Calculated properties

| Crystal | Symmetry | Method | Average volume per atom [Å³ per atom] |
|---|---|---|---|
| MoLiCs2F5 | P4/mmm, No. 123 | r2SCAN+U | 18.7 |
| Bi2LaK3 | I-42d, No. 122 | r2SCAN+rVV10 | 44.4 |